{"formula": "titanium mononitride", "sg": "Fm-3m", "case": "ordered alloy formed by replacing 1 out of every 8 Ti atoms with Si, neutral Ti7SiN8 cell of symmetry Fm-3m, in tension along [100], other stresses relaxed", "xc": "DFT (r2SCAN)", "bond distance r_Ti–N (bond with the largest elongation, ε_tensile = 0%) [Å]": 2.258, "bond distance r_Ti–N (bond with the largest elongation, ε_tensile = 1%) [Å]": 2.281, "bond distance r_Ti–N (bond with the largest elongation, ε_tensile = 2.5%) [Å]": 2.313, "bond distance r_Ti–N (bond with the largest elongation, ε_tensile = 5%) [Å]": 2.366, "bond distance r_Ti–N (bond with the largest elongation, ε_tensile = 7.5%) [Å]": 2.418, "bond distance r_Ti–N (bond with the largest elongation, ε_tensile = 10%) [Å]": 2.471}